ZnCdMg₂O₄ (#99) was studied in MACE-MPA-0 (machine-learned potential), where its lowest zone-centre optic mode frequency (negative when imaginary) equals 81.09 cm^-1.

Within SevenNet-l3i5+D3(BJ) (machine-learned potential), LaScO3 (P3m1) is found to have a lowest zone-centre optic mode frequency (negative when imaginary) of 123.9 cm^-1.

InScN₂ (#166) (+1.6% (0001) biaxial strain, out-of-plane dimension fixed) was studied in PBEsol, where its lowest zone-centre optic mode frequency (negative when imaginary) equals 121.9 cm^-1, its average ε_∞ equals 9.372, its static refractive index n(0) averaged over directions equals 3.061 and its signed birefringence (n_ε − n_ω) equals -0.103.

Within PBE, CdNi₄Ce (#216) (-1.5% strain applied along the [001] axis) is found to have a lowest zone-centre optic mode frequency (negative when imaginary) of 106.0 cm^-1.

Within r2SCAN+D3(BJ), BeCl2 (Ibam) (on the lattice of BeBr2) is found to have a lowest zone-centre optic mode frequency (negative when imaginary) of 43.37 cm^-1.

gamma-cuprous bromide (#216) (+3% (001) biaxial strain, out-of-plane dimension fixed) was studied in GFN1-xTB (tight binding), where its lowest zone-centre optic mode frequency (negative when imaginary) equals 147.4 cm^-1.

Within PET-MAD-S 1.6 (machine-learned potential), GeSc₂Te₄ (#119) is found to have a lowest zone-centre optic mode frequency (negative when imaginary) of -69.29 cm^-1.

Within MACE-MPA-0 (machine-learned potential), SbTaN₂O (#69) is found to have a lowest zone-centre optic mode frequency (negative when imaginary) of -196.8 cm^-1.

BiLiO₂ (#99) (biaxially strained by +1.5% in the (100) plane) was studied in PBE+D3(BJ), where its lowest zone-centre optic mode frequency (negative when imaginary) equals 214.7 cm^-1, its average ε_∞ equals 6.431 and its static refractive index n(0) averaged over directions equals 2.536.

Within PBEsol, Na2Cd3Te4 (P-43m) is found to have a lowest zone-centre optic mode frequency (negative when imaginary) of 38.27 cm^-1.

A15 IrTi₃ (-0.8% strain applied along the [111] axis) was studied in PBE, where its lowest zone-centre optic mode frequency (negative when imaginary) equals 102.4 cm^-1.

AlAgSSe (#160) (+3% (0001) biaxial strain, out-of-plane dimension fixed) was studied in PBE, where its lowest zone-centre optic mode frequency (negative when imaginary) equals 51.86 cm^-1.